Calculated properties

MgHg2ZnTe4 [I-42m] (temperature: 300) was studied in DFT (PBEsol), where its lattice thermal conductivity in its best direction at 300 K by the Boltzmann equation in PBEsol equals 1.59 W/(m K), its mean lattice thermal conductivity with one isotope of each element at 300 K by the Boltzmann equation in PBEsol equals 1.44 W/(m K), its share of the heat-carrying phonons' scattering that is by four-phonon collisions at 300 K by the Boltzmann equation in PBEsol equals 29.2 %, its free path beyond which half of the heat is carried at 300 K by the Boltzmann equation in PBEsol equals 42.3 nm, its lattice thermal conductivity along a at 300 K by the Boltzmann equation in PBEsol equals 1.59 W/(m K) and its lattice thermal conductivity along b at 300 K by the Boltzmann equation in PBEsol equals 1.59 W/(m K).